DFT results

DD-PBE0 on HSE06 geometries gives a complex of an O vacancy and Mg on the Ti site in rutile TiO2 in P4_2/mnm, No. 136 (charge +1, spin 1/2, about C1 symmetry, nucleus: Ti with 6 O at 1.82 to 2.24 Å, 2.24 Å from the atom with the most spin) (remark: this charge is never the stable one) an A_iso(⁴⁷Ti) of 1.82 MHz, a dipolar hyperfine constant T for ⁴⁷Ti (A∥ = a_iso + 2T) of -0.09 MHz, a ⁴⁷Ti quadrupolar coupling constant of -21.3 MHz and an integrated spin magnetization in the atom's Voronoi volume of -0.014 electrons.